Calculations on an In atom (bonded to 6 O at 2.14 to 2.37 Å) in amorphous mixed oxide of indium, gallium and zinc in the atomic proportions 4:2:3 (defect-free quenched configuration #1) with r2SCAN with semicore states (remark: such values missed their lab check, which had only other elements; a learned potential made the glass) yield a quadrupole coupling C_Q of ¹¹⁵In of 199 MHz.

Calculations on adsorption system of SiH₂Cl₂ on hydroxylated TiO₂(001) (anatase), 4.7 terminal OH nm^-2 (undissociated, 0.78 molecules/nm²) with r2SCAN+rVV10 (remark: not checked against measurements; partly dissociated, with a bond stretched by over 18%; the real surface's reconstruction is left out) yield an adsorption energy (negative if bound) of -0.82 eV.

With r2SCAN, we obtain for an additional Rh atom dissolved in a-SiC:H (42% H) (charge +3, Fermi level at the gap centre, ⟨lowest-energy site⟩ averaged over the simulation cells) (remark: not checked against measurements; the glass is a bond-switching model; charge or spin leaves the guest in some cells) a solution energy (against bulk Rh) of 5.55 eV and a solution energy (against a free Rh atom) of 0.15 eV.

With r2SCAN with half a core hole, we obtain for an O atom (neighbours Zn at 1.96 Å (which has 4 O), Zn at 2.03 Å (4 O), In at 2.19 Å (6 O), In at 2.23 Å (6 O); 2.58 Å from the defect) at an O vacancy (charge +2; the missing O was bonded to 1 Ga and 2 Zn; nearest metals Zn at 2.2 Å, Ga at 2.5 Å, Zn at 2.8 Å, Ga at 3.1 Å and Ga at 3.5 Å) in InGaZnO₄ (amorphous) (1 eV line broadening, absolute energy scale set by the measured peak of ZnO) (remark: not checked against measurements; a learned potential made the glass) a peak cross-section of the O K-edge absorption (1st of 3 peaks) of 1.40 Mb, a peak cross-section of the O K-edge absorption (2nd of 3 peaks) of 0.77 Mb and a peak cross-section of the O K-edge absorption (3rd of 3 peaks) of 0.72 Mb.

With r2SCAN, we obtain for SiGe (F-43m) with Sb on 6.25% of the Si sites (1.5×10²¹ cm⁻³) (ordered alloy, periodic array of neutral dopants, at the undoped r2SCAN lattice, no spin-orbit coupling) (remark: not checked against measurements) an energy of the conduction valley at L relative to the band edge (undoped host) of 0.421 eV and a change on doping in the energy of the conduction valley at L relative to the band edge of 0.003 eV.

With r2SCAN+rVV10//rev-vdW-DF2, we obtain for the reaction Co(tmeda)Cl2* + Si* → Co(tmeda)Cl* + SiCl* on Co/Si-terminated CoSi(100) precovered with 14.1 Si per nm² (1.56 nm² cell, tmeda: tetramethylethylenediamine) (remark: the same calculation in rev-vdW-DF2 missed its lab check on clean surfaces' barriers; the surface itself rearranges; an adsorbed state may be short-lived; the energy of spin polarization is rev-vdW-DF2's; the slab's lower magnetic state isn't used) an activation barrier from the separately adsorbed reactants of 0.74 eV.

With r2SCAN ΔSCF on r2SCAN+rVV10 geometries, we obtain for an S atom (bonded to O of the surface; accepting 2 H bonds from O) of adsorbed atomic S on amorphous Al2O3 with 7.2 OH per nm² (coverage 0.90 per nm²) (remark: not checked against measurements; one small patch, and a learned potential made the glass; the surface is metastable, as it has a lower form; at best metastable, as a reacted form is lower) an initial-state part of the S 2p3/2 shift (relative to S bonded to 2 H in gaseous H2S) of -0.75 eV.

Calculations on a Cl atom (in CH3AlCl; bonded to Al, and to Mo of the surface) of reacted AlMe2Cl (split into CH3AlCl (on Mo and O) and CH3 (on Mo)) on Mo(110) with half a monolayer of O adsorbed at three-fold hollows in a (2×1) pattern (θ = 0.89 nm⁻²) with r2SCAN ΔSCF on r2SCAN+rVV10 geometries (remark: its lab check passed, but had no case like this; other products may be lower) yield a core-level Cl 2p3/2 binding energy (from the Fermi level, calibrated to one measured line) of 199.33 eV.

With PBEsol, we obtain for wurtzite AlN ((0001) film at -1% biaxial strain) (remark: the same calculation in HSE06 missed its lab check) a calculated band gap of 4.32 eV.

Calculations on dinickel germanide (Pnma) (relaxed using the r2SCAN functional, b the shortest axis and c the longest) with r2SCAN yield a product ρλ of resistivity and mean free path (constant mean free path, along a) of 11.3 ×10⁻¹⁶ Ω m², a product ρλ of resistivity and mean free path (constant mean free path, along b) of 11.9 ×10⁻¹⁶ Ω m², a product ρλ of resistivity and mean free path (constant mean free path, along c) of 13.5 ×10⁻¹⁶ Ω m² and a product ρλ of resistivity and mean free path (constant mean free path, from the conductivity's mean over directions) of 12.2 ×10⁻¹⁶ Ω m².

Calculations on gaseous BCl(NH3)⁻ (doublet, in loosely held pieces, anion of: amminechloroboron) with ωB97X-D3(BJ) (remark: the ion is at best metastable) yield a Hirshfeld charge on the B atom of -0.49 e, a Hirshfeld charge on the Cl atom of -0.71 e, a Hirshfeld spin population on the B atom of 0.85 and a Hirshfeld spin population on the Cl atom of 0.00.

With r2SCAN, we obtain for a silicon-on-gallium substitution in monoclinic gallium(III) oxide (defect charge +1, Ga site with CN = 4, host d(Ga–O) = 1.84–1.87 Å) (remark: such values missed their lab check, which had only other elements) an initial-state Ga 2p binding-energy shift from the perfect crystal (mean over 2 atoms 3.0 Å from the defect's centre) of 0.54 eV, an initial-state Ga 2p binding-energy shift from the perfect crystal (one atom 3.3 Å from the defect's centre, the lower in value of 2 sorts there) of 0.34 eV and an initial-state Ga 2p binding-energy shift from the perfect crystal (mean over 4 atoms 3.3 Å from the defect's centre, the higher in value of 2 sorts there) of 0.46 eV.

With PBE0-D3(BJ)/SMD//B3LYP-D4, we obtain for Si-N bond scission by aqueous HCl in SiF₃-N(SiH₃)₂ (a model cluster for Si3N4) (3 additional explicit water molecules, 1 M preassociated etchant, associative pathway) (remark: this method missed its lab check) a Gibbs energy of the third intermediate relative to the separated reactants (adduct, 25 °C) of 18.2 kJ/mol, a Gibbs energy of the fourth transition state relative to the separated reactants (Si-Cl forms and H transfer, 25 °C) of 57.7 kJ/mol, a Gibbs energy of the fourth intermediate relative to the separated reactants (adduct, 25 °C) of 42.2 kJ/mol, a Gibbs energy of the fifth transition state relative to the separated reactants (Si-N breaks, 25 °C) of 52.2 kJ/mol and a Gibbs energy of the product complex relative to the separated reactants (25 °C) of 11.3 kJ/mol.

With r2SCAN+rVV10, we obtain for polar orthorhombic ZrO₂ (space group 29) with cation-site Al at 6.25% and compensating O vacancies on 1.56% of the O sublattice ((001) layer biaxially strained by +1%, one Zr₃₀Al₂O₆₃ quasirandom cell, no configurational averaging) a mean Born effective charge of Al of 3.36 e, a mean Born effective charge of Zr of 5.32 e and a mean Born effective charge of O of -2.64 e.

Calculations on vapor-phase H₂ addition to MoO₂I₂ producing Mo(OH)₂I₂ with r2SCAN-D4//ωB97X-D3(BJ) (remark: not checked against measurements) yield an activation enthalpy at 298 K (from separated reactants, singlet path) of 200.6 kJ/mol.

With LAK on r2SCAN geometries, we obtain for an O atom (bonded to 1 In and 3 Zn; 3.73 Å from the defect) at interstitial H (charge -1; as a hydroxyl; nearest metals Zn at 2.4 Å, Ga at 2.5 Å, Zn at 2.6 Å, In at 2.8 Å and In at 3.0 Å) in amorphous In-Ga-Zn oxide (In:Ga:Zn = 5:1:6) (remark: such values missed their lab check; a learned potential made the glass; it may ionize in a larger cell; metals trap two of the electrons, and in HSE06 such forms are almost never as stable as charge +1; the sign means little, as η is near 1) a quadrupole coupling C_Q of ¹⁷O of -2.47 MHz.

With HSE06, we obtain for a copper-on-tin substitution in tetragonal rutile stannic oxide (lowest-energy configuration for each charge state) (remark: the supercell may bias an open shell's anisotropy; not checked against measurements) a slope of the formation energy with tensile biaxial strain in the (001) plane (charge +1, Fermi level at the valence band top) of 3 meV/% and a slope of the formation energy with tensile strain under uniaxial stress along [100] (charge +1, Fermi level at the valence band top) of 1 meV/%.

With HSE06, we obtain for a pair made of an interstitial fluorine atom and gold at a substitutional site in silicon (charge -1, spin 1/2, about Cs symmetry, nucleus: Si with 4 Si at 2.34 to 2.37 Å, 5.93 Å from the atom with the most spin, mean of 2 alike) (remark: sensitive to the k-mesh) a net spin on the atom (in its Voronoi cell) of 0.032 electrons, a net s spin on the atom (in its PAW sphere) of 0.003 electrons, a net p spin on the atom (in its PAW sphere) of 0.008 electrons and a net d spin on the atom (in its PAW sphere) of 0.002 electrons.

Calculations on an extra F atom in amorphous MoN (mean over cells, without zero-point energy) with PBEsol on rescaled r2SCAN geometries (remark: not checked against measurements; a most stable site has a host atom moved to another place, and a lower one may have been missed; for H in metallic glasses such barriers are mostly above the measured ones; a learned potential made the glass) yield an activation energy of diffusion of 2.68 eV.

With harmonic transition-state theory on RPBE//rev-vdW-DF2, we obtain for cyclo[CH₂CH₂CH₂CH₂CH]* ⟶ cyclo[CH₂CH₂CH₂CHCH]* + H* on Mo₃Si(110) with Si termination a log10 of the forward rate constant in s⁻¹ (200 °C) of 1.4, a log10 of the forward rate constant in s⁻¹ (300 °C) of 3.4, a log10 of the forward rate constant in s⁻¹ (400 °C) of 4.8 and a log10 of the backward rate constant in s⁻¹ (300 °C, per site at unit coverages) of 10.2.

With HSE06, we obtain for vanadium (V, which isn't a vacancy) on Hf's site in monoclinic HfO2 (P21/c) (net spin 0 μB at charge +1 and 1 μB at charge 0) a mass-weighted displacement ΔQ between the charge states (+1/0) of 3.27 amu^½ Å and a largest displacement of an atom between the charge states (+1/0) of 0.29 Å.

With ωB97M-V//ωB97X-D3(BJ), we obtain for the gas-phase dissociation AsH2(OH)⁻ → AsH2⁻ + OH (remark: not checked against measurements; more diffuse functions might bind the anion more; the ion is at best metastable) a dissociation energy at 0 K of 1.61 eV.

Calculations on the reaction B-C + H2 → B-H + H-C of one molecule with one B-C bond in a-SiBCN (8 at.% H, Si₂₈B₂₄N₅₄C₈H₁₀ supercell) (mean of representative bonds, n = 3) with PBE0-D3(BJ) on r2SCAN+rVV10 geometries (remark: barely checked against measurements; the glass is a bond-switching model; this glass's gap and easiest reactions may be those of defects; probably about 0.2 eV too low, to judge by coupled cluster on molecules) yield a transition-state energy (relative to the free gas and the empty glass) of 1.95 eV and an activation barrier (from the molecule's lowest state beside the bond) of 1.98 eV.

Calculations on the gas-phase reaction BiH2(hmds) → BiH2 + hmds (hmds: bis(trimethylsilyl)amido) with CCSD(T)//PBE0-D3(BJ) (remark: not checked against measurements) yield a bond dissociation enthalpy at 298 K of 247.7 kJ/mol.